DFT results

Ir₃V in the L1_2 structure at vanadium richness 0.7 / PBE (five facets) / mean surface energy 2.70 J/m² / share of {100} facets 13.4 % / share of the leading facets 57.4 % / spread of the work function 323 meV